Compound & Space group & Method & Result \\
\hline
InNi$_6$Mn & P$\bar{6}$m2 & r²SCAN & volume 12 Å³/atom \\
SnCsF$_3$ & Cmcm & rev-vdW-DF2 & density 4.31 g/cm³; energy above competing phases 16 meV/atom \\
Ca$_2$NCl & R$\bar{3}$m & G0W0 with the Bethe-Salpeter equation (from r2SCAN) & theoretical optical gap by G0W0 and the Bethe-Salpeter equation 3.61 eV; energy of the lowest direct exciton by G0W0 and the Bethe-Salpeter equation 3.62 eV; theoretical binding energy of the exciton that the optical gap counts 0.58 eV \\
K$_4$Sb$_3$AsO$_{12}$ & R$\bar{3}$m & HSE06 & theoretical band gap 2.7 eV \\